Computed values

Formula & Case & Functional & Bader effective charge of an individual N atom at a distance of 3.7 Å from the defect center [e] & Bader effective charge of an individual N atom at a distance of 3.8 Å from the defect center [e] & Bader effective charge of an individual N atom at a distance of 5.2 Å from the defect center [e] \\
\hline
beta-silicon nitride & complex of C on the Si site and C on the N site, charge state +3, at the N site coordinated by 3 Si at 1.73–1.74 Å & r²SCAN & -2.28 & -2.31 & -2.34 \\